Simulation summary

CdP2H6I2 [Imma] | r2SCAN+rVV10 | volume per atom 19.6 Å3/atom
Cs2Pt3Ge4 [Ibam] | r2SCAN+rVV10 | formation energy -0.42 eV atom⁻¹